DFT results

At the r²SCAN+rVV10 with dielectric-dependent hybrid r²SCAN band edges level, an AgGaS2(101)/MgSiAs2(101) heterostructure, fit 2 (remark: this method missed its lab check) shows a valence band lineup (AgGaS2 measured from MgSiAs2) of -0.43 eV and a conduction band lineup (AgGaS2 measured from MgSiAs2) of 0.25 eV.